Computed values

Task: estimate the PET-OMat-S (machine-learned potential) result for Fe6IrAl (space group R-3m).
Answer: formation energy from the elements -0.12 eV atom⁻¹

Task: estimate the rVV10 result for BaSrTl4S4 (space group P2/m).
Answer: formation energy from the elements -1.19 eV atom⁻¹

Q: What does DFT-HSE06 give for tetrataenite (NiFe) (remark: doubtful: it includes the strain energy of another functional's geometry)?
A: The formation energy from the elements is -0.17 eV atom⁻¹.

Q: What does OFR2 give for ScPtCuGa (space group F-43m) (remark: doubtful: it includes the strain energy of another functional's geometry)?
A: The formation energy from the elements is -0.70 eV atom⁻¹.

Task: estimate the RPA@r2SCAN result for ScCu2Zn (space group Fm-3m) (remark: doubtful: it includes the strain energy of another functional's geometry).
Answer: formation energy from the elements -0.25 eV atom⁻¹

Task: estimate the DFT-r2SCAN result for CuMoO4 (space group P2/c).
Answer: formation energy from the elements -1.67 eV atom⁻¹
In the lab, CuMoO4 (P-1) shows a formation enthalpy of -225 kcal/mol (298 K).

Q: What does SCAN give for CaCuAs (space group P-62m) (remark: doubtful: it includes the strain energy of another functional's geometry)?
A: The formation energy from the elements is -0.81 eV atom⁻¹.

Task: estimate the DFT-PBEsol result for RuPt3 (space group Pm-3m).
Answer: formation energy from the elements 0.06 eV atom⁻¹

Q: What does DFT (LDA) give for C6H6Br2N2O (space group P-1) (remark: doubtful: it includes the strain energy of another functional's geometry)?
A: The formation energy from the elements is -0.35 eV atom⁻¹.

Q: What does DFT-HSE06 give for TiV2Fe (space group Immm)?
A: The formation energy from the elements is 0.03 eV atom⁻¹.

Q: What does DFT-PBEsol give for TaPt2Al2Ge (space group I4/mmm)?
A: The formation energy from the elements is -0.53 eV atom⁻¹.

Q: What does DFT-r2SCAN give for Hf8Co3Cu (space group C222)?
A: The formation energy from the elements is -0.18 eV atom⁻¹.

Task: estimate the DFT-HSE06 result for Ca2Lu3ScO8 (space group Cm).
Answer: formation energy from the elements -3.46 eV atom⁻¹

Task: estimate the RPA@r2SCAN result for Ta3Mn2Ag (space group P4/mmm) (remark: doubtful: it includes the strain energy of another functional's geometry).
Answer: formation energy from the elements 0.03 eV atom⁻¹

Task: estimate the SG4 result for AgTaF6 (space group P42/mcm).
Answer: formation energy from the elements -2.60 eV atom⁻¹

Task: estimate the DFT-PBEsol result for CrNi2Al (space group Pm-3m) (remark: not the ground state).
Answer: formation energy from the elements -0.21 eV atom⁻¹

Q: What does DFT-PBEsol give for Ca3NiMnO6 (space group R-3c) (remark: not the ground state)?
A: The formation energy from the elements is -2.35 eV atom⁻¹.

Q: What does DFT-PBEsol give for BaBiO3 (space group Fm-3m)?
A: The formation energy from the elements is -1.91 eV atom⁻¹.

Q: What does DFT (LDA) give for Hf3ZrSi2Te2 (space group P3m1) (remark: doubtful: it includes the strain energy of another functional's geometry)?
A: The formation energy from the elements is -0.83 eV atom⁻¹.

Q: What does OFR2 give for LuRuZn4 (space group F-43m)?
A: The formation energy from the elements is -0.32 eV atom⁻¹.

Q: What does rVV10 give for WMo2Te6 (space group C2/m)?
A: The formation energy from the elements is -0.01 eV atom⁻¹.

Task: estimate the DFT-HSE06 result for Li3MgRe2Pd18 (space group I4mm) (remark: doubtful: it includes the strain energy of another functional's geometry).
Answer: formation energy from the elements -0.21 eV atom⁻¹

Task: estimate the r2SCAN+D3(BJ)-ATM result for ZrTi5C4 (space group P3m1).
Answer: formation energy from the elements -0.84 eV atom⁻¹

Q: What does DFT-PBEsol give for CaInAlSe4 (space group I-4) (remark: doubtful: it relaxed to a cell whose proportions differ from the given one's by over 8%)?
A: The formation energy from the elements is -1.00 eV atom⁻¹.

Task: estimate the SevenNet-l3i5 (machine-learned potential) result for Sn2Te3 (space group P1).
Answer: formation energy from the elements -0.15 eV atom⁻¹

Task: estimate the rMS-RPBEl result for Sr2PtLi (space group R3m) (remark: doubtful: it includes the strain energy of another functional's geometry).
Answer: formation energy from the elements -0.42 eV atom⁻¹

Task: estimate the N12 result for NiPtAg12 (space group P-1) (remark: doubtful: it includes the strain energy of another functional's geometry).
Answer: formation energy from the elements 0.04 eV atom⁻¹

Q: What does r2SCAN+D3(BJ) give for K2Na2CuPdS4 (space group Cm) (remark: doubtful: it includes the strain energy of another functional's geometry)?
A: The formation energy from the elements is -1.00 eV atom⁻¹.

Q: What does DFT-r2SCAN give for CoNi2PdGe4 (space group Pm) (remark: doubtful: it includes the strain energy of another functional's geometry)?
A: The formation energy from the elements is -0.27 eV atom⁻¹.

Q: What does DFT-r2SCAN give for Mg3HgZn4S8 (space group P3m1)?
A: The formation energy from the elements is -1.11 eV atom⁻¹.

Task: estimate the BLYP result for NbCoPtAl (space group F-43m).
Answer: formation energy from the elements -0.49 eV atom⁻¹

Task: estimate the DFT-r2SCAN result for YPdCd (space group P-62m).
Answer: formation energy from the elements -0.74 eV atom⁻¹